Simulation summary

r2SCAN+rVV10 predicts that orthorhombic IrFeTa2GeSb (No. 31) has a mass density of 12.77 g/cm^3, a formation energy with respect to competing phases of 17 meV per atom and a cohesive energy Ec of 6.43 eV/atom. r²SCAN gives cubic Cu28SiO4 (No. 215) a mass density of 7.92 g/cm^3, a formation energy with respect to competing phases of 122 meV per atom, a cohesive energy Ec of 4.04 eV/atom and a density of states at the Fermi level of 0.23 per eV per atom.